DFT results

compound, case, method, remark, mean phonon relaxation rate due to defect scattering at 1 THz [ns⁻¹], mean phonon relaxation rate due to defect scattering at 1.5 THz [ns⁻¹], mean phonon relaxation rate due to defect scattering at 2 THz [ns⁻¹], mean phonon relaxation rate due to defect scattering at 3 THz [ns⁻¹], mean phonon relaxation rate due to defect scattering at 4 THz [ns⁻¹], mean phonon relaxation rate due to defect scattering at 6 THz [ns⁻¹]
GaN, "lanthanum dopant on a gallium site, neutral, defect concentration 1 × 10²⁰ cm⁻³", PBEsol (partly with r2SCAN force constants) + T-matrix and Boltzmann transport, "the same calculation in r2SCAN missed its lab check; from a small supercell, whose images affect the defect strongly", 0.46, 4.0, 45, 120, 57, 43